triclinic Ba1 Co4 In1 O7 in P1 by r²SCAN+U -> single-crystal elastic constant C45 4.1 GPa, single-crystal elastic constant C46 -0.2 GPa, single-crystal elastic constant C56 -0.1 GPa
Cu3O2F2 in P21/c by r2SCAN -> single-crystal elastic constant C46 -4.9 GPa
tetragonal Ag1 F4 Na1 in I4/mcm by r2SCAN -> single-crystal elastic constant C11 66.1 GPa, single-crystal elastic constant C12 30.4 GPa, single-crystal elastic constant C13 27.0 GPa, single-crystal elastic constant C33 78.3 GPa, single-crystal elastic constant C44 21.8 GPa, single-crystal elastic constant C66 29.1 GPa
rhombohedral B2 Mg1 O6 Pt1 in R-3 by r2SCAN -> single-crystal elastic constant C11 370 GPa, single-crystal elastic constant C12 115 GPa, single-crystal elastic constant C13 97.9 GPa, single-crystal elastic constant C33 197 GPa, single-crystal elastic constant C44 80.6 GPa, single-crystal elastic constant C14 33.7 GPa
BaCaAu2 in P4/mmm by r2SCAN -> single-crystal elastic constant C11 64.3 GPa, single-crystal elastic constant C12 32.2 GPa, single-crystal elastic constant C13 31.9 GPa, single-crystal elastic constant C33 80.3 GPa, single-crystal elastic constant C44 15.2 GPa, single-crystal elastic constant C66 23.7 GPa
triclinic As2 Co2 O5 in P-1 by r²SCAN+U -> single-crystal elastic constant C45 -5.8 GPa, single-crystal elastic constant C46 -2.0 GPa, single-crystal elastic constant C56 -6.4 GPa
monoclinic C2 Co1 La1 in Cc by r2SCAN -> single-crystal elastic constant C44 58.4 GPa, single-crystal elastic constant C55 57.6 GPa, single-crystal elastic constant C66 82.6 GPa, single-crystal elastic constant C15 -2.1 GPa, single-crystal elastic constant C25 3.0 GPa, single-crystal elastic constant C35 1.6 GPa
TaWIr2 in Pmma by r2SCAN -> single-crystal elastic constant C44 155 GPa, single-crystal elastic constant C55 231 GPa, single-crystal elastic constant C66 185 GPa
cubic F3 K1 Pd1 in Pm-3m by r2SCAN -> single-crystal elastic constant C11 160 GPa, single-crystal elastic constant C12 33.3 GPa, single-crystal elastic constant C44 13.4 GPa
orthorhombic Au2 Ca1 Si1 in Cmcm by r2SCAN -> single-crystal elastic constant C44 27.3 GPa, single-crystal elastic constant C55 26.4 GPa, single-crystal elastic constant C66 14.7 GPa
BaAgCuS2 in Cmme by r2SCAN -> single-crystal elastic constant C44 32.3 GPa, single-crystal elastic constant C55 31.5 GPa, single-crystal elastic constant C66 3.3 GPa
triclinic Ag1 O14 P4 V2 in P-1 by r²SCAN+U -> single-crystal elastic constant C24 18.6 GPa, single-crystal elastic constant C25 25.6 GPa, single-crystal elastic constant C26 6.3 GPa, single-crystal elastic constant C34 10.1 GPa, single-crystal elastic constant C35 5.9 GPa, single-crystal elastic constant C36 -14.5 GPa
TiPt7 in I4/mmm by r2SCAN -> single-crystal elastic constant C11 340 GPa, single-crystal elastic constant C12 230 GPa, single-crystal elastic constant C13 213 GPa, single-crystal elastic constant C33 348 GPa, single-crystal elastic constant C44 101 GPa, single-crystal elastic constant C66 118 GPa
tetragonal C4 Co1 Cs1 O4 in I-4 by r2SCAN -> single-crystal elastic constant C16 0.1 GPa
orthorhombic Ba1 Mn1 Se4 Sn1 in Fdd2 by r²SCAN+rVV10 -> single-crystal elastic constant C44 12.3 GPa, single-crystal elastic constant C55 18.9 GPa, single-crystal elastic constant C66 12.5 GPa
Na3Li3Sc2F12 garnet by r2SCAN -> single-crystal elastic constant C11 79.3 GPa, single-crystal elastic constant C12 27.8 GPa, single-crystal elastic constant C44 21.4 GPa
monoclinic Ba1 Ca1 Cu1 F7 in P2_1/c by r2SCAN -> single-crystal elastic constant C44 29.9 GPa, single-crystal elastic constant C55 22.8 GPa, single-crystal elastic constant C66 31.5 GPa, single-crystal elastic constant C15 7.8 GPa, single-crystal elastic constant C25 -5.7 GPa, single-crystal elastic constant C35 1.4 GPa
MgTiW(PO4)3 in Cc by r²SCAN+U -> single-crystal elastic constant C44 44.1 GPa, single-crystal elastic constant C55 34.1 GPa, single-crystal elastic constant C66 51.5 GPa, single-crystal elastic constant C15 4.8 GPa, single-crystal elastic constant C25 11.0 GPa, single-crystal elastic constant C35 19.4 GPa
monoclinic O6 Ti1 Y2 Zn1 in P2_1/c by r2SCAN -> single-crystal elastic constant C44 114 GPa, single-crystal elastic constant C55 83.4 GPa, single-crystal elastic constant C66 67.7 GPa, single-crystal elastic constant C15 1.4 GPa, single-crystal elastic constant C25 -0.8 GPa, single-crystal elastic constant C35 1.8 GPa
hexagonal Nb6 Sn6 Zr1 in P6/mmm by r2SCAN -> single-crystal elastic constant C11 248 GPa, single-crystal elastic constant C12 84.7 GPa, single-crystal elastic constant C13 49.9 GPa, single-crystal elastic constant C33 212 GPa, single-crystal elastic constant C44 75.1 GPa
monoclinic Fe2 Ge4 In1 Y4 in C2/m by r2SCAN -> single-crystal elastic constant C11 167 GPa, single-crystal elastic constant C12 60.7 GPa, single-crystal elastic constant C13 20.6 GPa, single-crystal elastic constant C22 145 GPa, single-crystal elastic constant C23 73.0 GPa, single-crystal elastic constant C33 158 GPa
hexagonal Al1 Au1 N2 Ti4 in P-6m2 by r2SCAN -> single-crystal elastic constant C11 322 GPa, single-crystal elastic constant C12 86.0 GPa, single-crystal elastic constant C13 115 GPa, single-crystal elastic constant C33 322 GPa, single-crystal elastic constant C44 99.1 GPa
rhombohedral Fe4 Ge2 Ni1 in R-3m by r2SCAN -> single-crystal elastic constant C11 276 GPa, single-crystal elastic constant C12 136 GPa, single-crystal elastic constant C13 91.1 GPa, single-crystal elastic constant C33 211 GPa, single-crystal elastic constant C44 50.5 GPa, single-crystal elastic constant C14 17.0 GPa
monoclinic Au6 Mn1 Pd2 in C2/m by r2SCAN -> single-crystal elastic constant C46 0.2 GPa